Calculated properties

When the protonolysis channel of the gas-phase TaI₅ + HN(CH₃)₂ reaction leading to Ta(N(CH₃)₂)I4 + HI is calculated with ωB97M-V//ωB97X-D3(BJ) (remark: this method missed its lab check on activation energies; part of the path wasn't followed, so the barrier may be higher), the singlet TS enthalpy at 298 K with respect to the isolated reactants (step 2 of 2) is 8.3 kJ mol⁻¹.
When the gas-phase protolysis SiCl(CH3)3 + PH3 → CH3Si(CH3)2PH2 + HCl is calculated with ωB97M-V//ωB97X-D3(BJ) (remark: this method missed its lab check on activation energies), the singlet TS enthalpy at 298 K with respect to the isolated reactants (step 1 of 2) is 135.3 kJ mol⁻¹.
When the gas-phase reaction Hf(CH3)2Cp2 + HOSiH2OSiH2OH → Hf(OSiH2OSiH2OH)(CH3)2Cp + CpH (path: direct proton transfer from the second OH; second reactant: a molecular model of a pair of neighbouring silanols; surface modeled: silica) is calculated with r2SCAN-D4//ωB97X-D3(BJ) (remark: not checked against measurements; part of the path wasn't followed, so the barrier may be higher), the singlet TS enthalpy at 298 K with respect to the isolated reactants (step 1 of 2) is 27.2 kJ mol⁻¹.
When the ligand-exchange pathway from RhCl(PF₃)₂ + SiH(CH₃)₃ to RhH(PF₃)₂ + SiCl(CH₃)₃ in the gas phase is calculated with r2SCAN-D4//ωB97X-D3(BJ) (remark: not checked against measurements; one step's saddle wasn't found in DFT), the singlet TS enthalpy at 298 K with respect to the isolated reactants (step 2 of 2) is -65.6 kJ mol⁻¹.
We ran ωB97M-V//ωB97X-D3(BJ) on the gas-phase ligand exchange Ir(acac)(cod) + Al(CH3)3 → Ir(CH3)(cod) + Al(acac)(CH3)2 (acac: acetylacetonate, cod: 1,5-cyclooctadiene) (remark: not checked against measurements; a lower saddle may exist) and found that its singlet TS enthalpy at 298 K with respect to the isolated reactants (step 2 of 2) is -92.9 kJ mol⁻¹.
We ran PBE0-D3(BJ)//ωB97X-D3(BJ) on the ligand-exchange pathway from MoOF₄ + Al(C₂H₅)₃ to MoO(C₂H₅)F₃ + Al(C₂H₅)₂F in the gas phase (remark: not checked against measurements) and found that its singlet TS enthalpy at 298 K with respect to the isolated reactants (step 2 of 2) is -59.0 kJ mol⁻¹.
When the gas-phase reaction Hf(N(CH3)2)3Cp + Si(NH2)4 → Hf(N(CH3)2)2(NH2)Cp + Si(NH2)3(N(CH3)2) (second reactant: a molecular model of an amino group; surface modeled: silicon nitride) is calculated with PW6B95-D3(BJ)//ωB97X-D3(BJ) (remark: not checked against measurements; DFT didn't confirm the whole path), the singlet TS enthalpy at 298 K with respect to the isolated reactants (step 1 of 2) is -14.8 kJ mol⁻¹.
We ran ωB97M-V//ωB97X-D3(BJ) on the gas-phase protolysis Mo((CH3)3CN)2Cl2 + N2H4 → Mo((CH3)3CN)2(NH2NH)Cl + HCl (remark: this method missed its lab check on activation energies) and found that its singlet TS enthalpy at 298 K with respect to the isolated reactants (step 2 of 2) is 18.3 kJ mol⁻¹.
When the formation of Ta(GeH₂CH₃)(CH₃)₂Cl₂ from Ta(CH₃)₃Cl₂ and GeH₂ via gas-phase insertion is calculated with PBE0-D3(BJ)//ωB97X-D3(BJ) (remark: the same calculation in ωB97M-V missed its lab check on activation energies; part of the path wasn't followed, so the barrier may be higher), the enthalpy of activation at 298 K measured from the separated reactants along the singlet path is -18.8 kJ mol⁻¹.
When the gas-phase ligand exchange Mo(N(CH3)2)4 + AlH3 → MoH(N(CH3)2)3 + AlH2(N(CH3)2) is calculated with PBE0-D3(BJ)//ωB97X-D3(BJ) (remark: not checked against measurements), the singlet TS enthalpy at 298 K with respect to the isolated reactants (step 2 of 2) is -112.8 kJ mol⁻¹.
We ran r2SCAN-D4//ωB97X-D3(BJ) on the gas-phase insertion MoH2(EtCp)2 + SiH2 → MoH(EtCp)2(SiH3) (remark: the same calculation in ωB97M-V missed its lab check on activation energies) and found that its singlet TS enthalpy at 298 K with respect to the isolated reactants (step 2 of 2) is -115.8 kJ mol⁻¹.
We ran ωB97M-V//ωB97X-D3(BJ) on the ligand-exchange pathway from Hf(CH₃O)₄ + SiH₂Cl₂ to Hf(CH₃O)₃Cl + SiH₂ClOCH₃ in the gas phase (remark: not checked against measurements) and found that its singlet TS enthalpy at 298 K with respect to the isolated reactants (step 2 of 2) is -28.2 kJ mol⁻¹.
We ran PW6B95-D3(BJ)//ωB97X-D3(BJ) on the gas-phase protolysis Ti(N(CH3)2)3Cp + HI → Ti(N(CH3)2)2CpI + HN(CH3)2 (remark: the same calculation in ωB97M-V missed its lab check on activation energies) and found that its singlet TS enthalpy at 298 K with respect to the isolated reactants (step 2 of 2) is -106.2 kJ mol⁻¹.
When the formation of Cu(SiF₂I) from CuI and SiF₂ via gas-phase insertion is calculated with CCSD(T)//ωB97X-D3(BJ) (remark: the same calculation in ωB97M-V missed its lab check on activation energies; part of the path wasn't followed, so the barrier may be higher; its basis overbinds saddles with such heavy atoms, so the barrier is probably too low), the enthalpy of activation at 298 K measured from the separated reactants along the singlet path is -86.4 kJ mol⁻¹.
We ran PBE0-D3(BJ)//ωB97X-D3(BJ) on the O-transfer channel of the gas-phase RhH(PF₃)₃ + N₂O reaction leading to RhH(O)(PF₃)₃ + N₂ (remark: the same calculation in ωB97M-V missed its lab check on activation energies; a far lower saddle may exist) and found that its ΔH_TS (T = 298 K, triplet, step 2/2, rel. to separated reactants) is 174.3 kJ mol⁻¹.
When the gas-phase silylation Ni(dmap)2 + SiH2Cl2 → Ni(SiHCl2)(dmap) + Hdmap (Hdmap: 1-dimethylamino-2-propanol, dmap: 1-dimethylamino-2-propoxide) is calculated with PW6B95-D3(BJ)//ωB97X-D3(BJ) (ωB97X-V for some structures) (remark: not checked against measurements), the ΔH_TS (T = 298 K, triplet, step 1/2, rel. to separated reactants) is 41.4 kJ mol⁻¹.